With r²SCAN, we obtain for HfPt5Sb [P4/mmm] an interband ε2 (3 eV) of 17 and an interband ε2 (5 eV) of 9.6.

Calculations on LaMg4In2 [P42/mnm] with r²SCAN yield an interband ε2 (3 eV) of 11 and an interband ε2 (5 eV) of 4.4.

Calculations on La8Ir3PtAu4 [R-3m] with r²SCAN yield an interband ε2 (0.5 eV) of 49, an interband ε2 (0.75 eV) of 18, an interband ε2 (1 eV) of 19, an interband ε2 (1.25 eV) of 27, an interband ε2 (1.5 eV) of 31 and an interband ε2 (2 eV) of 14.

With r²SCAN, we obtain for Ba3Pd7Cu2 [R-3m] an interband ε2 (0.5 eV) of 18, an interband ε2 (0.75 eV) of 12, an interband ε2 (1 eV) of 18, an interband ε2 (1.25 eV) of 22, an interband ε2 (1.5 eV) of 32 and an interband ε2 (2 eV) of 22.

With r²SCAN, we obtain for Sc2Mg3Zr2 [Cmmm] an interband ε2 (3 eV) of 11 and an interband ε2 (5 eV) of 3.3.

With r²SCAN, we obtain for MgTi3Ir4 [R-3m] an interband ε2 (3 eV) of 24 and an interband ε2 (5 eV) of 14.

With r²SCAN, we obtain for Ag2Zn4Al5 [Pbam] an interband ε2 (0.5 eV) of 235, an interband ε2 (0.75 eV) of 125, an interband ε2 (1 eV) of 75, an interband ε2 (1.25 eV) of 62, an interband ε2 (1.5 eV) of 45 and an interband ε2 (2 eV) of 21.

Calculations on AlB2-type CaSi2 [P6/mmm] with r²SCAN yield an interband ε2 (0.5 eV) of 33, an interband ε2 (0.75 eV) of 45, an interband ε2 (1 eV) of 54, an interband ε2 (1.25 eV) of 19, an interband ε2 (1.5 eV) of 10 and an interband ε2 (2 eV) of 4.1.

With r²SCAN, we obtain for Y4AuGa12 [Im-3m] an interband ε2 (0.5 eV) of 110, an interband ε2 (0.75 eV) of 70, an interband ε2 (1 eV) of 59, an interband ε2 (1.25 eV) of 46, an interband ε2 (1.5 eV) of 39 and an interband ε2 (2 eV) of 31.

With r²SCAN, we obtain for AuZn2 [Pnma] an interband ε2 (0.5 eV) of 112, an interband ε2 (0.75 eV) of 48, an interband ε2 (1 eV) of 22, an interband ε2 (1.25 eV) of 14, an interband ε2 (1.5 eV) of 11 and an interband ε2 (2 eV) of 13.

Calculations on BaMg3Zn2 [P6/mmm] with r²SCAN yield an interband ε2 (3 eV) of 6.2 and an interband ε2 (5 eV) of 2.4.

Calculations on La2ScPd2 [P4/mbm] with r²SCAN yield an interband ε2 (0.5 eV) of 73, an interband ε2 (0.75 eV) of 43, an interband ε2 (1 eV) of 40, an interband ε2 (1.25 eV) of 33, an interband ε2 (1.5 eV) of 23 and an interband ε2 (2 eV) of 15.

With r²SCAN, we obtain for Nb4VNi4P4 [I4/m] an interband ε2 (0.5 eV) of 60, an interband ε2 (0.75 eV) of 50, an interband ε2 (1 eV) of 44, an interband ε2 (1.25 eV) of 33, an interband ε2 (1.5 eV) of 28 and an interband ε2 (2 eV) of 21.

With r²SCAN, we obtain for LaCuGaAl2 [Imm2] an interband ε2 (0.5 eV) of 49, an interband ε2 (0.75 eV) of 39, an interband ε2 (1 eV) of 32, an interband ε2 (1.25 eV) of 35, an interband ε2 (1.5 eV) of 28 and an interband ε2 (2 eV) of 27.

Calculations on La4NiGa3 [Pmm2] with r²SCAN yield an interband ε2 (3 eV) of 10 and an interband ε2 (5 eV) of 6.6.

Calculations on CaZrAu2Ga2 [P-6m2] with r²SCAN yield an interband ε2 (3 eV) of 17 and an interband ε2 (5 eV) of 7.4.

Calculations on La2Au3Al4Sn [P-4m2] with r²SCAN yield an interband ε2 (3 eV) of 14 and an interband ε2 (5 eV) of 8.2.

With r²SCAN, we obtain for WMo5Rh6 [Cmmm] an interband ε2 (0.5 eV) of 23, an interband ε2 (0.75 eV) of 28, an interband ε2 (1 eV) of 38, an interband ε2 (1.25 eV) of 49, an interband ε2 (1.5 eV) of 54 and an interband ε2 (2 eV) of 41.

With r²SCAN, we obtain for HfAuAl [P-62m] an interband ε2 (0.5 eV) of 40, an interband ε2 (0.75 eV) of 32, an interband ε2 (1 eV) of 26, an interband ε2 (1.25 eV) of 33, an interband ε2 (1.5 eV) of 32 and an interband ε2 (2 eV) of 21.

With r²SCAN+rVV10, we obtain for SnGeAsP [P3m1] an interband ε2 (0.5 eV) of 0.00, an interband ε2 (0.75 eV) of 0.39, an interband ε2 (1 eV) of 5.5, an interband ε2 (1.25 eV) of 21, an interband ε2 (1.5 eV) of 19 and an interband ε2 (2 eV) of 21.

Calculations on Mg2CuAu4In [R-3m] with r²SCAN yield an interband ε2 (0.5 eV) of 88, an interband ε2 (0.75 eV) of 54, an interband ε2 (1 eV) of 25, an interband ε2 (1.25 eV) of 19, an interband ε2 (1.5 eV) of 17 and an interband ε2 (2 eV) of 20.

Calculations on Rh3Cu5 [R-3m] with r²SCAN yield an interband ε2 (3 eV) of 11 and an interband ε2 (5 eV) of 4.9.

With r²SCAN, we obtain for ScZr4Zn [P4/mmm] an interband ε2 (3 eV) of 15 and an interband ε2 (5 eV) of 7.5.

Calculations on AgNiSe2 [R-3m] with r²SCAN yield an interband ε2 (0.5 eV) of 50, an interband ε2 (0.75 eV) of 28, an interband ε2 (1 eV) of 11, an interband ε2 (1.25 eV) of 17, an interband ε2 (1.5 eV) of 19 and an interband ε2 (2 eV) of 14.